## MgZnBr4 [Cmmm]
RPBE results
lowest optical phonon at the zone centre (negative if imaginary): -50.85 cm⁻¹

## InGaAsSb [Pmm2], (100) biaxial strain, ε∥ = +2.4%, ε⊥ = 0
PET-MAD-S 1.6 (machine-learned potential) results
energy relative to the unstrained cell: 12.25 meV/atom
mean in-plane stress, positive in tension: 2.726 GPa

## InGaO3 [R3c], +1.6% equibiaxial strain in (0001)
PBE0 results
theoretical band gap: 3.87 eV
expt.: unstrained InGaO3 (β-Ga2O3 type, C2/m): band gap 3.3 eV (approximate)

## Y3Sn6N11 [P4bm], using the Y3Ge6N11 cell parameters
PBE results
theoretical band gap: 1.19 eV

## MnCdCu4Si2Se8 [Pm]
mBJ results
largest spin moment on one atom: 4.307 μB

## PbO, 2D slab, using the SnO cell parameters
RPBE results
ionization potential: 4.61 eV

## Pb3SnS4 [P4/mmm]
PBE results
volume: 26.6 Å³ per atom

## Ge2Bi2Te5 [Cm], +2% biaxial strain in the (100) plane
PBE0@PBE results
remark: doubtful: the step to a band edge, which was taken from another method's bands, may not hold here
theoretical band gap: 1.25 eV

## Hg2Mg2SeSTe2 [Pmm2]
PW91 results
hole mass (harmonic mean over directions): 0.177 m_e

## BaCaSn2O6 [I-42m]
rigid-ion Morse (force field) results
remark: without LO-TO splitting
highest zone-center phonon frequency: 842 cm⁻¹

## YScIn2N4 [P2/m]
revTPSS results
theoretical smallest direct gap: 2.147 eV

## Tm3Fe2Ge3 [Cmcm]
PBE results
lattice constant a: 4.148 Å
lattice constant b: 10.53 Å
lattice constant c: 13.70 Å